Calculated properties

PbSi2CGe2 [No. 156], biaxial ε_∥ = +0.8%, (0001) plane / r²SCAN+rVV10 / density of states within about 0.2 eV of the Fermi level 0.216 states/eV per atom / energy relative to the unstrained cell 1.224 meV/atom / mean in-plane stress, positive in tension 1.445 GPa
Na2CoNiO4 [No. 164] / DFT-r2SCAN / density of states within about 0.2 eV of the Fermi level 0.786 states/eV per atom / spin polarisation near the Fermi level 16.99 % / largest spin moment on one atom 2.641 μB
In4N3As [No. 25], at 20 gigapascals / DFT-PBE / density of states within about 0.2 eV of the Fermi level 0.098 states/eV per atom
Fe3PtNi3 [No. 160], under biaxial strain of +2.4% in the (0001) plane, other dimensions fixed / DFT-PBE / density of states within about 0.2 eV of the Fermi level 1.049 states/eV per atom / spin polarisation near the Fermi level -67.51 % / largest spin moment on one atom 2.846 μB / mean in-plane stress, positive in tension 8.964 GPa
GeBi2S2Te2 [R-3m] / rev-vdW-DF2 / density of states within about 0.2 eV of the Fermi level 0.047 states/eV per atom
TaNbN2 [No. 25] / DFT (LDA) / density of states within about 0.2 eV of the Fermi level 0.074 states/eV per atom
SnGe [Cm], -0.5% biaxial strain in the (001) plane / DFT-r2SCAN / density of states within about 0.2 eV of the Fermi level 0.392 states/eV per atom
LuCo4Ni [No. 187] / DFT-PBE / density of states within about 0.2 eV of the Fermi level 1.400 states/eV per atom / spin polarisation near the Fermi level -76.13 % / largest spin moment on one atom 1.524 μB